Computed values

* KRb2TiCl6 (space group R-3): r²SCAN+D3(BJ)-ATM (remark: doubtful: it includes the strain energy of another functional's geometry) mixing enthalpy with respect to R-3 K₃TiCl₆ and R-3 Rb₃TiCl₆ -15.45 meV/atom